| Formula | Space group | Method | Remark | Top optical phonon [cm-1] |
|---|---|---|---|---|
| orthorhombic zinc beryllium sulfide (ZnBeS₂) | Pmc2₁ | r²SCAN | without LO-TO splitting | 575 |
| TlCaI3 | Pnma | r2SCAN+rVV10 | without LO-TO splitting | 220 |
| cubic barium lutetium tantalate | Fm-3m | r²SCAN | without LO-TO splitting | 825 |
| orthorhombic scandium oxyhydroxide | Cmc2₁ | r2SCAN+rVV10 | without LO-TO splitting | 3280 |
| tetragonal lutetium tantalate | I4₁/a | r²SCAN | without LO-TO splitting | 816 |
| tetragonal Be₄Sr₃N₄Te | I4/mcm | r²SCAN | without LO-TO splitting | 1030 |
| RaBa3O4 | Pm-3m | r²SCAN | without LO-TO splitting | 190 |
| tetragonal WRb₃O₄F | I4/mcm | PBEsol | without LO-TO splitting | 929 |